- reaction AlH2(Me-amd)* → AlH2* + Me-amd* on Al/Cu-terminated η2-CuAl(001) (axes b < c < a), Me-amd: N,N'-dimethylacetamidinate: optB88-vdW//rev-vdW-DF2 (remark: the same calculation in rev-vdW-DF2 missed its lab check) E_a from the adsorbed reactant 0.44 eV, transition-state energy relative to the gas-phase reactant -2.06 eV